According to DFT (LDA), polar orthorhombic (Pca21) ZrO2 with Ce on 6.25% of the cation sites (clamped to the polar phase's (001) plane at -3% biaxial strain, in its own lowest orientation, one quasi-random Zr30Ce2O64 cell) (remark: not checked against measurements) has a computed E$_{gap}$ (counting any defect levels) of 2.27 eV.
According to PBEsol (partly with r2SCAN force constants) + T-matrix and Boltzmann transport, germanium incorporated on the aluminum sublattice in zinc blende aluminium phosphide (F$\bar{4}$3m, cubic) (charge +1, no free-carrier scattering, 1e20 defects/cm³) (remark: the same calculation in r2SCAN missed its lab check on dopants that give free carriers; the defect's scattering is probably a little low) has a phonon heat conductivity at a temperature of 200 K of 81.3 W/m·K, a phonon heat conductivity at a temperature of 400 K of 41.1 W/m·K and a phonon heat conductivity at a temperature of 600 K of 27.4 W/m·K.
According to DFT-r2SCAN, N on O's site in amorphous In-Zn oxide (In:Zn = 1:2) (at an O site originally bonded to Zn at 1.86 Å, Zn at 1.90 Å, Zn at 1.90 Å) (remark: a learned potential made the glass; not checked against measurements, and a related check on crystals missed; one site in one model) has a (+/−) CTL above the VBM of 0.88 eV.
According to DFT-r2SCAN, an O atom (neighbours Ga at 1.83 Å (which has 4 O), Ga at 1.86 Å (3 O), In at 2.15 Å (6 O); 2.68 Å from the defect) at an O vacancy (charge +1; the missing O was bonded to 3 Ga; nearest metals Ga at 1.8 Å, Ga at 2.2 Å, Ga at 2.2 Å, Ga at 2.7 Å and Ga at 3.4 Å) in non-crystalline In-Ga oxide of metal composition In:Ga = 1:5 (remark: a learned potential made the glass; this form is never the stable one in HSE06) has a site-projected s spin magnetisation (PAW sphere) of 0.008 electrons and a p-orbital spin population in the atom's PAW sphere of 0.051 electrons.
According to transition-state theory on HSE06-D3(BJ)//r2SCAN+rVV10, the etch step (*O)SiF3 + CF2(g) → SiF3-CF2-*O (CF2 inserting into the Si-O back bond; once the site has reacted with 1 HF) on α-quartz SiO$_{2}$(0001) with 9.7 Q2 silanols (OH groups) per nm² (1.44 nm² cell) (remark: r2SCAN+rVV10 missed its lab check on barriers; a higher saddle may lie on the way) has a log10 of the rate per empty site in s⁻¹ for gas-phase reactant at 1 Torr crossing the barrier at 25 °C of -21.0, a log10 of the rate per empty site in s⁻¹ for gas-phase reactant at 1 Torr crossing the barrier at 250 °C of -12.3, a log10 of the rate per empty site in s⁻¹ for gas-phase reactant at 1 Torr crossing the barrier at 600 °C of -7.5, a log10 of the rate constant (s⁻¹) from the adsorbed state at 25 °C of -15.7, a log10 of the rate constant (s⁻¹) from the adsorbed state at 250 °C of -4.9 and a log10 of the rate constant (s⁻¹) from the adsorbed state at 600 °C of 0.8.
At the LDA on r2SCAN+rVV10 geometries level, the 180° domain wall parallel to (21$\bar{3}$0) in InN (wurtzite, P6_3mc) (an IDB* with a kink every 2½ cells, whose step moves those kinks, at -4% biaxial strain across the polar axis) (remark: not checked against measurements; one structure has almost no gap) shows a σ$_{DW}$ of 319.8 mJ/m² and an energy barrier for domain-wall motion by one step, per unit area of 225.4 mJ/m².
According to optB88-vdW//rev-vdW-DF2, SiCl$_{3}$F_ads → SiCl$_{3}$_ads + F_ads on silicon-terminated NiSi$_{2}$(111) (remark: not checked against measurements) has a ΔE$_{rxn}$ (species adsorbed separately) of -0.82 eV.
At the DFT-r2SCAN level, tungsten disilicide (WSi$_{2}$) (I4/mmm, tetragonal) (C11b structure, in shear on (010) along [100], other stresses relaxed) (remark: not checked against measurements; in r2SCAN an instability sets in before the peak) shows a critical engineering shear strain at the stress peak of 28 %.
At the optB88-vdW//rev-vdW-DF2 level, the decomposition CH$_{3}$Cl* → CH$_{3}$* + Cl* over Si-terminated IrSi(011), indexed with b < a < c (remark: not checked against measurements) shows a ΔE$_{rxn}$ (species adsorbed separately) of -1.98 eV.
At the transition-state theory with Eckart tunneling on CCSD(T)//ωB97X-D3(BJ) level, the gas-phase conversion of MoF$_{6}$ to Mo(CH$_{3}$O)F$_{5}$ via protonolysis by CH$_{3}$OH with release of HF (remark: the same calculation in ωB97M-V missed its lab check on rates; its basis overbinds saddles with such heavy atoms, so the barrier is probably too low) shows a log10 k at 100 °C (high-pressure limit, k in cm³ molecule⁻¹ s⁻¹) of -19.9, a log10 k at 200 °C (high-pressure limit, k in cm³ molecule⁻¹ s⁻¹) of -18.7, a log10 k at 300 °C (high-pressure limit, k in cm³ molecule⁻¹ s⁻¹) of -17.9 and a log10 k at 400 °C (high-pressure limit, k in cm³ molecule⁻¹ s⁻¹) of -17.3.
At the optB86b-vdW on r2SCAN geometries level, cobalt diffusing by the vacancy mechanism in hafnium (Hf) (P6$_{3}$/mmc, hexagonal) (on Hf's site, paired with a vacancy of Hf) (remark: the same calculation in r2SCAN missed its lab check on differences between solutes; a lower path may be missing; may be too low, as another hop didn't converge) shows an activation energy for diffusion including vacancy formation, thermal equilibrium vacancies of 2.97 eV and a diffusion activation energy at constant vacancy concentration of 0.65 eV.
According to HSE06 on r2SCAN geometries, amorphous MgSiO$_{3}$ with one added Mg atom (charge +2, mean over cells) (remark: not checked against measurements; a learned potential made the glass) has an activation barrier for moving 10 Å from the ground-state site of 2.28 eV.
According to r2SCAN + spin-orbit coupling + Boltzmann transport with a constant relaxation time, 3R-tantalum carbosulfide (r2SCAN structure) (remark: the same calculation in r2SCAN missed its lab check on Hall coefficients for a constant mean free path; without dispersion, so weakly bound layers or chains may lie too far apart; so anisotropic that a polycrystal's value can lie far from the mean; numerically unsure, as it hardly conducts in one direction) has an ordinary Hall coefficient R$_{0}$ at 295 K in a weak field parallel to a (negative for electron-like carriers) of 4.51 ×10⁻¹⁰ m³/C, a low-field ordinary Hall coeff. (295 K, B ∥ c, n-type negative) of -1.87 ×10⁻¹⁰ m³/C and a low-field ordinary Hall constant at 295 K, averaged over field directions (positive if hole-like) of 2.38 ×10⁻¹⁰ m³/C.
According to harmonic transition-state theory on r2SCAN+rVV10//rev-vdW-DF2, SiCl$_{2}$OC(CH$_{3}$)(CHC(CH$_{3}$)(O))(a) fragmentation to acac(a) + SiCl$_{2}$(a) on (111)-oriented CoSi$_{2}$ with a terminating layer of Si (acac: acetylacetonate) (remark: the same calculation in rev-vdW-DF2 missed its lab check on barriers) has a log10(k$_{f}$/s⁻¹) at 200 °C of 6.0, a log10(k$_{f}$/s⁻¹) at 300 °C of 7.5, a log10(k$_{f}$/s⁻¹) at 400 °C of 8.6 and a log10 of the reverse rate constant in s⁻¹ at 300 °C, per site at unit coverages of 10.4.
At the r2SCAN + harmonic transition-state theory level, oxygen vacancy near the a-HfO$_{2}$/a-Al$_{2}$O$_{3}$ interface (5.0 Å into the amorphous Al2O3 from interface 1, total charge +1, reaction: H in the O vacancy → the vacancy + H on a nearby anion) (remark: one path at one site in one model; only H's modes are counted, with one too many at the saddle; no tunnelling; not checked against measurements) shows a deuterium kinetic isotope effect (k$_{H}$/k$_{D}$) on the forward rate constant at 125 °C of 0.9 and a deuterium kinetic isotope effect (k$_{H}$/k$_{D}$) on the forward rate constant at 400 °C of 1.0.
At the HSE06-D3//r2SCAN+rVV10 level, RuCp2 adsorbed on hydroxylated monoclinic HfO2(-111), with 2.3 terminal OH, 2.3 bridging OH and 2.3 H2O per nm² (coverage 0.76 per nm², intact) (remark: not checked against measurements) shows an E$_{ads}$ (negative for stable adsorption) of -0.92 eV.
At the DFT-r2SCAN level, interstitial hydrogen in amorphous indium zinc oxide (In:Zn = 2:1) (168-atom sample no. 2) (remark: a learned potential made the glass; not checked against measurements; the RPA puts such levels lower in energy; the trap may ionise in a larger cell) shows an energy separation E$_{C}$ − E$_{T}$ for the +1/-1 transition between the lowest-energy sites of the two charge states of -1.14 eV.
According to DFT-r2SCAN, an O atom (bonded to 2 In and 1 Ga at 1.82 to 2.14 Å) in low-density amorphous InGaZnO$_{4}$ (4.75 g/cm³) (defect-free, quenched sample 7) (remark: such values missed their lab check; a learned potential made the glass) has a ¹⁷O NMR quadrupolar coupling parameter C_Q of 4.36 MHz and an EFG asymmetry parameter η of 0.85.
At the rev-vdW-DF2//r2SCAN+rVV10 level, the removal of one surface atom as GaF3(g) on GaN(10$\bar{1}$0) slab, initially bare, with F surface coverage of 18.3 atoms per square nanometre (0.99 nm² cell) (remark: not checked against measurements; a rebuilt layer, which a real surface needn't reach; an upper bound) shows a lowest removal energy found among the sites, with any ligands supplied by the surface of 2.45 eV.
According to HSE06 on r2SCAN+rVV10 geometries, an isolated slab with 6 metal-atom layers built from bulk ferroelectric Pca21 Hf$_{0.5}$Zr$_{0.5}$O$_{2}$ in the (100) orientation (polar axis c, Hf and Zr in alternate planes, with 2 × (O replaced by 2 F) on each face per 26 Å² cell) (remark: this method missed its lab check; the k-mesh can miss a band edge) has a bulk-referenced ionization potential of the positively polarized surface of 10.21 eV and an ionisation energy from the bulk band edge (polarisation's negative face) of 10.35 eV.
According to ωB97M-V//ωB97X-D3(BJ), the gas-phase dissociative electron attachment e⁻ + MoO2(OEt) → MoO2⁻ + OEt (remark: not checked against measurements; a structure keeps a stray imaginary mode) has a thermochemical threshold E$_{th}$(0 K) of 2.30 eV.
According to HSE06 on r2SCAN geometries, a Ga atom (with a share of the trapped electrons; neighbours O at 1.86, 1.88 and 1.98 Å; nearest metal Ga at 2.38 Å; 1.7 Å from the defect) at an O vacancy holding one H (charge -1; as H on metal; the missing O was bonded to 2 Ga and 2 Zn; nearest metals Ga at 1.4 Å, Ga at 1.7 Å, Ga at 2.1 Å, Ga at 3.0 Å and Ga at 3.6 Å) in non-crystalline Ga-Zn oxide of metal composition Ga:Zn = 5:1 (remark: such values missed their lab check; a learned potential made the glass; metals trap two of the electrons, and in HSE06 such forms are almost never as stable as charge +1) has a gallium-71 quadrupolar coupling C_Q of -29.7 MHz and an EFG asymmetry parameter η of 0.72.
At the HSE06 + Boltzmann transport with a constant relaxation time level, HfSiTe (P4/nmm) (r2SCAN structure) (remark: the same calculation in r2SCAN missed its lab check on Hall coefficients for a constant mean free path; without dispersion, so weakly bound layers or chains may lie too far apart; so anisotropic that a polycrystal's value can lie far from the mean) shows an ordinary Hall coefficient R$_{0}$ at 295 K in a weak field parallel to a (negative for electron-like carriers) of -0.952 ×10⁻¹⁰ m³/C, a low-field ordinary Hall coeff. (295 K, B ∥ c, n-type negative) of 0.957 ×10⁻¹⁰ m³/C and a low-field ordinary Hall constant at 295 K, averaged over field directions (positive if hole-like) of -0.316 ×10⁻¹⁰ m³/C.
According to rev-vdW-DF2//r2SCAN+rVV10, the reaction Ru(C6H6)(chd) → C12H13Ru* + H* (by C-H scission; Ru(C6H6)(chd) = (benzene)(1,3-cyclohexadiene)ruthenium) at a full inhibitor layer of acetic acid (bound by AcOH → C2H3O2* + ½ H2; 7.6 per nm²), less one molecule per cell, on bare (0001) face of ruthenium (1.57 nm² cell) (remark: not checked against measurements) has a transition-state energy relative to the separated reactants of 2.19 eV, an E$_{a}$ from the adsorbed state of 2.64 eV, a transition-state destabilization by the inhibitor (positive if raised), inhibited minus uninhibited surface at their respective best sites of 4.81 eV and a reaction energy from the separated reactants to the adsorbed products of 1.72 eV.